Simulation summary

## reaction Al(C2H5)2(acac)* → Al(C2H5)(acac)* + C2H5* on Al/Sc-terminated Al3Sc(111), acac: acetylacetonate
harmonic transition-state theory on rev-vdW-DF2 results
remark: this method missed its lab check on barriers
log10 of the forward rate constant in s⁻¹ (200 °C): 1.8
log10 of the forward rate constant in s⁻¹ (300 °C): 3.8
log10 of the forward rate constant in s⁻¹ (400 °C): 5.2
log10 of the backward rate constant in s⁻¹ (300 °C, per site at unit coverages): 1.9
log10 of the reaction probability per collision from the gas (300 °C): -3.3

## the aqueous cleavage of the Si-O bond of Si(OSiH3)2(OH)-OSiH3 (a cluster model of SiO2) by H3PO4, 3 further explicit waters, etchant at 1 mol/L, associative path
r2SCAN-D4/SMD//B3LYP-D4 results
remark: this method missed its lab check; in ωB97M-V/SMD it lies below a neighboring minimum, so is no barrier from that side
Gibbs energy of the first transition state relative to the separated reactants (Si-O forms and 2 H transfers, 25 °C): 64.6 kJ/mol

## bixbyite indium oxide, In vacancy, charge 0, spin 1/2, on the In site with 6 O at a mean 2.19 Å, about C2 symmetry, nucleus: O with 1 O at 1.31 Å and 1 In at 2.47 Å, with the most spin, mean of 2 alike
HSE results
isotropic ¹⁷O hyperfine coupling a: -48.8 MHz
axial ¹⁷O hyperfine coupling b (A∥ = a + 2b): -84.0 MHz
net spin on the atom (in its Voronoi cell): 0.480 electrons
net s spin on the atom (in its PAW sphere): 0.009 electrons
net p spin on the atom (in its PAW sphere): 0.399 electrons

## β-gallium oxide (C2/m), substitutional W impurity at the Ga site, on the Ga site with 6 O neighbours at a mean 2.00 Å, net spin 0 μB at charge +3 and 1 μB at charge +2
DD-r2SCAN results
remark: such values missed their lab check
relaxation energy (charge +3, from the geometry of charge +2): 1.18 eV
Huang Rhys factor (charge +3, from the geometry of charge +2): 27
effective phonon energy (charge +3, along the +3/+2 configuration coordinate): 38 meV
relaxation energy (charge +2, from the geometry of charge +3): 1.22 eV
Huang Rhys factor (charge +2, from the geometry of charge +3): 27
effective phonon energy (charge +2, along the +3/+2 configuration coordinate): 39 meV

## gas-phase reaction Hf(NHtBu)(OMe)3 → Hf(NH2)(OMe)3 + Me2C=CH2
transition-state theory on ωB97M-V//PBE0-D3(BJ) results
remark: not checked against measurements
log10 of the high-pressure rate constant in s⁻¹ (200 °C): -18.8
log10 of the high-pressure rate constant in s⁻¹ (300 °C): -13.2
log10 of the high-pressure rate constant in s⁻¹ (400 °C): -9.2

## clean (110) surface of tungsten, inhibitor layer of butylsilane (bound by SiH3(nBu) → SiC4H11* + ½ H2), 1.48 nm² cell, 0.7 molecules per nm²
r2SCAN+rVV10 results
work function: 4.36 eV

## gas-phase dissociative ionization e⁻ + InMe(OMe)2 → In(OMe)2 + CH3⁺ + 2 e⁻
r2SCAN-D4//ωB97X-D3(BJ) results
remark: not checked against measurements
thermochemical threshold energy at 0 K: 12.40 eV

## InGaZnO4 (amorphous, low density, 5.53 g/cm³), O atom (bonded to 2 Ga and 1 Zn at 1.83 to 1.94 Å), defect-free, quenched sample 1
LAK on r2SCAN geometries results
remark: such values missed their lab check; a learned potential made the glass
quadrupole coupling C_Q of ¹⁷O: 4.59 MHz

## TiC/o-Hf0.5Zr0.5O2/TiC stack in short circuit ((001)-oriented Pca2_1 film, Ti-terminated (111) electrodes), 8 cation planes thick, ordered alloy, rock-salt TiC strained to fit the film, abrupt single-domain model, polarization counted from cubic fluorite
RPBE on r2SCAN+rVV10 geometries results
remark: the same calculation in HSE06 missed its lab check; the film became distorted at an interface
electron barrier (interface that the polarization points away from): 0.64 eV
electron barrier (interface that the polarization points toward): 0.42 eV
hole barrier (interface that the polarization points away from): 3.49 eV
hole barrier (interface that the polarization points toward): 3.71 eV

## the gas-phase dissociation Ru(PhEt)(dmbd)⁺ → Ru(dmbd) + PhEt⁺, PhEt: ethylbenzene, dmbd: 2,3-dimethylbutadiene
ωB97M-V//ωB97X-D3(BJ) results
remark: not checked against measurements
dissociation energy at 0 K: 5.69 eV

## aqueous [TaOCl(OH)3(H2O)]⁻, distorted octahedral, singlet
ωB97M-V/SMD//B3LYP-D4 with no outer waters results
intrinsic atomic orbital charge on Ta: 1.82 e
intrinsic atomic orbital charge on the Cl ligand: -0.74 e
mean intrinsic atomic orbital charge per hydroxide ligand: -0.48 e
intrinsic atomic orbital charge on the water ligand: 0.18 e
intrinsic atomic orbital charge on the oxo ligand: -0.81 e
intrinsic atomic orbital charge on the most positive H: 0.439 e

## wurtzite AgI, 180° domain wall, (10-10) wall plane, the zigzag inversion boundary IDB*
LDA on r2SCAN+rVV10 geometries results
remark: not checked against measurements; sensitive to the k-mesh; a lower form on the path isn't counted
wall energy: -26.7 mJ/m²

## a-InZnO (In:Zn = 1:2), O atom (bonded to 3 In and 1 Zn; 4.00 Å from the defect) at interstitial H (charge -1; as a hydroxyl; nearest metals Zn at 2.5 Å, Zn at 2.5 Å, Zn at 2.6 Å, Zn at 2.6 Å and In at 2.7 Å)
r²SCAN results
remark: not checked against measurements; a learned potential made the glass; it may ionize in a larger cell; metals trap two of the electrons, and in HSE06 such forms are almost never as stable as charge +1; without the cell's charged background, about 0.2 eV higher per unit of positive charge; with the core hole its sign may differ
initial-state O 1s binding-energy shift (relative to its element's mean in the defect-free film): -0.07 eV
initial-state O 1s binding-energy shift (relative to the same atom without the defect): -0.26 eV

## cyclo[C(CH(CH2)2)CHCC(CH3)(O)CHCH](ads) → cyclo[C(CH(CH2)2)CCHC(CH3)(O)CCH](ads) + H(ads) on Ru(10-15)
optB88-vdW//rev-vdW-DF2 results
remark: not checked against measurements
reaction energy (each species adsorbed separately): 0.21 eV

## gas-phase TiF2(NH2) fragmentation yielding TiF2 and NH2
PBE0-D3(BJ)//ωB97X-D3(BJ) results
remark: not checked against measurements
bond dissociation energy at 0 K: 4.02 eV

## product complex of the gas-phase abstraction NbH3Cp2 + OH → NbH2Cp2 + H2O, doublet
ωB97X-D3(BJ) results
Nb-H distance (bond that the reaction breaks): 2.83 Å
Nb-H Mayer bond order (bond that the reaction breaks): 0.05
O-H distance (bond that the reaction forms): 0.98 Å
O-H Mayer bond order (bond that the reaction forms): 0.96